Simulation summary

Compound & Space group & Case & Theory & Result & experiment \\
\hline
fcc gold & - & ε_[110] = +3%, uniaxial & r2SCAN & average DOS within approximately ±0.2 eV of the Fermi level 0.270 states/eV per atom; Fermi velocity averaged over the Fermi surface 14.27 10⁵ m/s; intraband plasma frequency ω$_p$ (isotropic average) 9.130 eV; orientation-averaged ρλ product 8.551 10⁻¹⁶ Ω m²; tension-positive uniaxial stress 1.974 GPa & unstrained Au (Fm-3m): plasma energy = 9.03 eV \\
Sc$_3$Si & Pm$\bar{3}$m & with the lattice vectors of Sc$_3$Ga & PBEsol & average DOS within approximately ±0.2 eV of the Fermi level 1.670 states/eV per atom; Fermi velocity averaged over the Fermi surface 2.177 10⁵ m/s; intraband plasma frequency ω$_p$ (isotropic average) 3.969 eV; orientation-averaged ρλ product 9.150 10⁻¹⁶ Ω m² & - \\
MgNiPtZn & F$\bar{4}$3m & - & PBEsol & average DOS within approximately ±0.2 eV of the Fermi level 0.470 states/eV per atom; Fermi velocity averaged over the Fermi surface 5.463 10⁵ m/s; intraband plasma frequency ω$_p$ (isotropic average) 6.090 eV; orientation-averaged ρλ product 9.270 10⁻¹⁶ Ω m² & - \\
BaCuZnAs2 & I-4m2 & - & MS-B86bl & average DOS within approximately ±0.2 eV of the Fermi level 0.390 states/eV per atom & - \\
RhPt4Al5 & P4/mmm & - & LDA & average DOS within approximately ±0.2 eV of the Fermi level 0.392 states/eV per atom & - \\
CoAuSn$_4$ & P4/mmm & - & HSEsol & average DOS within approximately ±0.2 eV of the Fermi level 0.385 states/eV per atom & - \\
IrRh$_5$Ni$_3$ & P31m & with the lattice vectors of Co$_5$IrNi$_3$ & TASK & average DOS within approximately ±0.2 eV of the Fermi level 1.214 states/eV per atom & - \\
YZrTe & P4/nmm & with the lattice vectors of ScZrTe & LDA & average DOS within approximately ±0.2 eV of the Fermi level 0.541 states/eV per atom & - \\
Sc$_2$RuCo & Fm$\bar{3}$m & - & r2SCAN & average DOS within approximately ±0.2 eV of the Fermi level 0.515 states/eV per atom; Fermi velocity averaged over the Fermi surface 6.226 10⁵ m/s; G$_{VRH}$ 67.81 GPa; E$_{VRH}$ 175.3 GPa; elastic stiffness constant C$_{11}$ 255.1 GPa; elastic stiffness constant C$_{12}$ 83.55 GPa & - \\
GaAl$_2$PBi$_2$ & P3m1 & - & PBEsol & average DOS within approximately ±0.2 eV of the Fermi level 0.096 states/eV per atom; G$_{VRH}$ 24.17 GPa; E$_{VRH}$ 62.38 GPa; elastic stiffness constant C$_{11}$ 81.98 GPa; elastic stiffness constant C$_{12}$ 35.07 GPa; elastic stiffness constant C$_{13}$ 27.58 GPa & - \\
TaW2B6 & R-3m & -1.5% uniaxial strain along [11-20], other dimensions held & PBEsol & average DOS within approximately ±0.2 eV of the Fermi level 0.301 states/eV per atom; strain energy 3.882 meV per atom; tension-positive uniaxial stress -9.721 GPa & - \\
Mo$_2$RuAl & P4mm & - & r2SCAN+D3(BJ)-ATM & average DOS within approximately ±0.2 eV of the Fermi level 0.765 states/eV per atom; Fermi velocity averaged over the Fermi surface 3.083 10⁵ m/s & - \\
BaScIn$_2$ & P4/mmm & - & r2SCAN+SOC & average DOS within approximately ±0.2 eV of the Fermi level 0.716 states/eV per atom; Fermi velocity averaged over the Fermi surface 4.224 10⁵ m/s & - \\
NbAsS & Immm & - & LDA & average DOS within approximately ±0.2 eV of the Fermi level 0.809 states/eV per atom & - \\
V$_3$CuN & Pm$\bar{3}$m & with the lattice vectors of Co$_3$CuN & PBEsol & average DOS within approximately ±0.2 eV of the Fermi level 0.842 states/eV per atom & - \\
Ni$_8$AgAu & P2/m & - & BEEF-vdW & average DOS within approximately ±0.2 eV of the Fermi level 1.543 states/eV per atom; spin polarisation near the Fermi level -77.15 %; highest spin moment of any atom 0.693 Bohr magnetons & - \\
Zn$_4$S$_3$Se & I4/mmm & - & LDA & average DOS within approximately ±0.2 eV of the Fermi level 0.299 states/eV per atom & - \\
CaMgZnAl & F$\bar{4}$3m & pressure: 3 GPa & LDA & average DOS within approximately ±0.2 eV of the Fermi level 0.288 states/eV per atom; Fermi velocity averaged over the Fermi surface 9.272 10⁵ m/s & - \\
Nb3Co4Zn & R-3m & on the lattice of Cr3Co4Zn & HSE06 & average DOS within approximately ±0.2 eV of the Fermi level 0.702 states/eV per atom & - \\
WFe2Ni & P4/mmm & at 2.5 GPa & r2SCAN & average DOS within approximately ±0.2 eV of the Fermi level 0.497 states/eV per atom; Fermi velocity averaged over the Fermi surface 3.747 10⁵ m/s; spin polarisation near the Fermi level -46.14 %; highest spin moment of any atom 1.688 Bohr magnetons & - \\
ZrTiN2 & Pmmn & - & LDA (VWN) & average DOS within approximately ±0.2 eV of the Fermi level 0.388 states/eV per atom & - \\
TiSnSe$_4$ & C2/m & +2.4% equibiaxial strain in (100), other strain components zero & rVV10 & average DOS within approximately ±0.2 eV of the Fermi level 0.420 states/eV per atom; strain energy 9.677 meV per atom; direction-averaged in-plane stress σ$_{ip}$ (positive for tension) 2.451 GPa & - \\
Rh$_3$AuAl$_4$ & P4/mmm & - & WC & average DOS within approximately ±0.2 eV of the Fermi level 0.269 states/eV per atom & - \\
RuPt & I4$_1$/amd & - & PBEsol & average DOS within approximately ±0.2 eV of the Fermi level 1.021 states/eV per atom; Fermi velocity averaged over the Fermi surface 4.698 10⁵ m/s; intraband plasma frequency ω$_p$ (isotropic average) 6.908 eV; ħω_p,ab 7.597 eV; c-axis Drude plasma frequency 5.264 eV; orientation-averaged ρλ product 5.745 10⁻¹⁶ Ω m² & - \\